Simulation summary

Calculations on BaCuSn$_{2}$ (Cmcm) with r²SCAN yield a bandwidth of hyperbolic dispersion of 0.00 eV, a chroma C* of 4, a CIELAB lightness of 74, an a* of 0.00, a b* value of 4 and a smallest eigenvalue of the plasma frequency tensor of 2.70 eV.